Computed values

When a surface O atom (bonded to 3 Hf, and to Si of the adsorbate; 2.5 Å below the adsorbate-free surface's top heavy atom) beside intact adsorbed SiH2 on amorphous HfO₂ with 6.7 OH groups/nm² (coverage = 0.84/nm2) is calculated with r2SCAN on r2SCAN+rVV10 geometries (remark: one small patch, and a learned potential made the glass; at best metastable, as a reacted form is lower; a bond of the surface opens), the Bader atomic charge q(O) in the electronic ground state is -1.45 e and the final-state Bader charge of O, including the core-hole charge is -0.88 e.
When Ge on Zr's site next to a vacancy of O in monoclinic ZrO2 (space group P21/c) (charge -1, spin 1/2, on the O site with 3 Zr at a mean 2.09 Å, about C1 symmetry, nucleus: Zr with 6 O at 2.04 to 2.28 Å, 2.89 Å from the atom with the most spin) is calculated with PBEsol on HSE06 geometries (remark: the isotropic part lacks core polarization), the Zr-91 spin-dipolar hyperfine constant A_dip (A∥ = A_iso + 2A_dip) is -10.8 MHz.
We ran CCSD(T)//ωB97X-D3(BJ) on the gas-phase ion-pair formation e⁻ + BCl2(dmp) → BCl2⁻ + dmp⁺ (rearranged) + e⁻ (dmp: 3-dimethylaminopropyl) (remark: not checked against measurements) and found that its 0 K thermochemical threshold energy is 8.98 eV.
We ran rev-vdW-DF2 on solid Y(hmds)(C10H9)2 (C10H9 has SMILES Cc1cc2cccc[c-]2c1) (molecular crystal, space group P21/c, 4 formula units per primitive cell, hypothetical packing copied from the Gd analogue) and found that its density is 1.350 g/cm3 and its length of the crystallographic unique axis is 15.322 angstrom.